{"formula": "TbCrTeO6", "sg": "P-31c", "xc": "r2SCAN+rVV10", "remark": "4f moments left out", "largest local moment [μB]": 2.39, "net magnetization [T]": 0.00, "energy of the lowest non-ferromagnetic order relative to the ferromagnetic state [meV per magnetic atom]": -8}
{"formula": "Ni5Ir", "sg": "#12", "xc": "PBEsol", "largest local moment [μB]": 0.60, "net magnetization [T]": 0.54, "spin polarization ratio at the Fermi energy (absolute value) [%]": 38, "energy of the lowest non-ferromagnetic order relative to the ferromagnetic state [meV per magnetic atom]": 7}